Calculations on Np2Th2N7 (space group Fd-3m) with r²SCAN yield a calculated E_g (direct) of 0.59 eV and a calculated band gap including spin-orbit coupling of 0.35 eV.
With HSE06, we obtain for BeRb4As2 (space group R-3m) a calculated E_g (direct) of 1.57 eV and a calculated band gap including spin-orbit coupling of 1.44 eV.
Calculations on Bi2S3 (space group C2/m) with HSE06 yield a calculated E_g (direct) of 1.84 eV, a calculated band gap including spin-orbit coupling of 1.22 eV and a calculated minimum vertical band gap in the presence of SOC of 1.28 eV. In experiments on Bi2S3 (Pnma), the smallest direct gap is 1.7 eV (electrodeposited film) and the band gap is 1.3 eV (direct).
Calculations on Ag2Mn3P4O14 (space group P-1) with r²SCAN+U yield a calculated E_g (direct) of 2.40 eV.
Calculations on C6H5CuOS (space group P212121) with HSE06 yield a calculated E_g (direct) of 2.38 eV and a calculated band gap including spin-orbit coupling of 2.37 eV.
Calculations on (C4H8N10)Cl2·2H2O (space group P-1) with HSE06 yield a calculated E_g (direct) of 3.44 eV and a calculated band gap including spin-orbit coupling of 3.37 eV.
Calculations on TmDyH2Cl4 (space group P-6m2) with HSE06 (remark: 4f levels left out) yield a calculated E_g (direct) of 5.40 eV.
With HSE06, we obtain for C9H8AgN5O3S2 (space group P21) a calculated E_g (direct) of 3.96 eV and a calculated band gap including spin-orbit coupling of 3.90 eV.
With HSE06, we obtain for CeRb3F8 (space group I4/mmm) a calculated E_g (direct) of 0.43 eV.
With r²SCAN, we obtain for RhLi2Rb2O4 (space group C2/m) a calculated E_g (direct) of 0.20 eV.
Calculations on Rb2Mo2O7 (space group P-1) with HSE06 yield a calculated E_g (direct) of 4.94 eV and a calculated band gap including spin-orbit coupling of 4.93 eV.
Calculations on CrNdTeO6 (space group P-31c) with HSE06 (remark: 4f levels left out) yield a calculated E_g (direct) of 4.59 eV and a calculated band gap including spin-orbit coupling of 4.46 eV.
Calculations on Cd2BaK2H8 (space group R-3m) with r²SCAN yield a calculated E_g (direct) of 4.01 eV.
Calculations on CuPt2S4 (space group P2/m) with HSE06 yield a calculated E_g (direct) of 1.36 eV, a calculated band gap including spin-orbit coupling of 0.98 eV and a calculated minimum vertical band gap in the presence of SOC of 1.34 eV.
With r²SCAN, we obtain for AlIrMnHf (space group I-4m2) a calculated E_g (direct) of 0.26 eV and a calculated band gap including spin-orbit coupling of 0.13 eV.
Calculations on LiNbO3-type TiMnO3 with GW (G₀W₀@r²SCAN) yield a calculated E_g (direct) of 3.10 eV, a calculated band gap including spin-orbit coupling of 3.07 eV, a quasi-particle pole strength at the valence band top of 0.69 and a QP renormalization factor Z_CBM of 0.70.